Calculated properties

At the r2SCAN level, cubic cobalt nickel arsenide (CoNiAs) [F-43m, #216] shows a D_calc of 8.12 g/cc, a cohesive energy (E_coh) of 4.21 eV/atom and an electronic density of states at the Fermi level N(EF) of 0.41 per eV per atom.

At the constrained RPA (on r2SCAN's bands without spin) level, monoclinic lithium copper oxide (Li2CuO2) [C2/m, #12] shows a ratio of the intersite electron-transfer energy cost to the hopping-induced orbital broadening of 4.70, a U/W for the frontier d manifold in the constrained random-phase approximation of 3.82 and a U_cRPA (frontier d bands) of 4.1 eV.

At the r2SCAN level, orthorhombic molybdenum rhenium boride (MoRe2B) [Cmcm, #63] shows a D_calc of 15.86 g/cc, a signed distance to the hull of all other phases (positive above) of -18 meV atom⁻¹, a cohesive energy (E_coh) of 7.01 eV/atom and an electronic density of states at the Fermi level N(EF) of 0.43 per eV per atom.

According to r2SCAN, orthorhombic lanthanum chromium selenide (LaCrSe3) [Pnma, #62] has an E_f of -1.60 eV/atom.

According to r2SCAN+U, monoclinic rubidium sodium cobalt oxide (RbNaCoO3) [C2/c, #15] has a D_calc of 4.24 g/cc and a signed distance to the hull of all other phases (positive above) of 41 meV atom⁻¹.

At the PBE level, cubic Mg-Sn compound MgSn3 [Pm-3m, #221] shows a total magnetic moment per atom of 0.00 Bohr magnetons per atom.

At the r2SCAN level, trigonal lithium uranium oxide (Li3U4O12) [P312, #149] shows an E_f of -3.18 eV/atom.

At the PBE level, orthorhombic cerium nickel antimonide (CeNi11Sb) [Imm2, #44] shows a volume of 12.9 Å³ per atom.

According to r2SCAN, triclinic lutetium hafnium tantalum oxide (LuHf2TaO8) [P1, #1] has a D_calc of 9.82 g/cc, a signed distance to the hull of all other phases (positive above) of 29 meV atom⁻¹ and a cohesive energy (E_coh) of 7.61 eV/atom.

At the r2SCAN+U level, rhombohedral cobalt manganese oxide (Co3Mn4O8) [R-3m, #166] shows a D_calc of 5.43 g/cc and a signed distance to the hull of all other phases (positive above) of 35 meV atom⁻¹.

In the lab, LiGaO2 (orthorhombic, Pna21) shows a density of 4.175 g/cm³. According to r2SCAN, LiGaO2 [P41212] has a D_calc of 4.05 g/cc, a signed distance to the hull of all other phases (positive above) of 17 meV atom⁻¹ and a cohesive energy (E_coh) of 4.72 eV/atom.

According to HSE06, monoclinic AgHg2O2F [C2/m, #12] has a calculated minimum vertical gap between the valence and conduction bands of 1.36 eV.